{"compound": "rocksalt-structured MgO/BeO superlattice with (110) interfaces", "system": "5 and 1 cation planes in turn, stress-free", "method": "HSE06 on r2SCAN+rVV10 geometries", "remark": "not checked against measurements", "total energy referenced to 0.833 NaCl-type MgO plus 0.167 wurtzite-type BeO [meV per formula unit]": 168.1}